Within DFT (LDA), Sn4S5Se3 (P3m1) (remark: doubtful: it includes the strain energy of another functional's geometry) is found to have an enthalpy of formation of -0.44 eV/atom. Within rev-vdW-DF2, ordered GeS0.5Se0.5 (Pmc21, no. 26) is found to have an enthalpy of formation of -0.32 eV/atom. ordered Hf0.5Zr0.5GeO4 (I-4m2, no. 119) was studied in MACE-MPA-0 (machine-learned potential), where its enthalpy of formation equals -2.71 eV/atom. A sheet of TaRhTe4 (Pmn21) (1 layer) was studied in MACE-MPA-0 (machine-learned potential) (remark: doubtful: it includes the strain energy of another functional's geometry), where its enthalpy of formation equals -0.41 eV/atom.